crystal & symmetry & case & theory & longitudinal modulus, as AMSET was given it [GPa] \\
\hline
SnBeCu2Te4 & I-4, no. 82 & - & strained cells' stresses (r2SCAN) & 90 \\
AlScO3 & P63cm, no. 185 & temperature: 900, carriers: electrons, doping: 19 & r2SCAN meta-GGA & 353 \\
Ga2SiS & I-42d, no. 122 & temperature: 900, bands: hse06, carriers: holes, doping: 19 & strained cells' stresses (r2SCAN) & 123 \\
Nd2O2(O2) & C2/m & temperature: 300, carriers: electrons, doping: 19 & r2SCAN meta-GGA & 221 \\
monoclinic VAg3O4 & - & temperature: 900, carriers: electrons, doping: 19 & r2SCAN meta-GGA & 89 \\
Cu2CaO4 & I41/a, no. 88 & - & strained cells' stresses (r2SCAN+U) & 209 \\
ZnCd2Te3 & Cc, no. 9 & temperature: 600, bands: hse06, carriers: holes, doping: 19 & strained cells' stresses (r2SCAN+rVV10) & 68 \\
Mg3CdTe4 & P-43m & - & strained cells' stresses (r2SCAN+rVV10) & 57 \\
MgAg2GeTe4 & I-4, no. 82 & temperature: 600, bands: hse06, carriers: electrons, doping: 19 & strained cells' stresses (r2SCAN+rVV10) & 62 \\
AlCd2CuS4 & I-4, no. 82 & - & strained cells' stresses (r2SCAN) & 106 \\
In4Se3S & Cm & temperature: 600, bands: hse06, carriers: holes, doping: 19 & strained cells' stresses (r2SCAN+rVV10) & 49 \\
Ba3Ir(CN)3 & P63/m & - & strained cells' stresses (r2SCAN) & 84 \\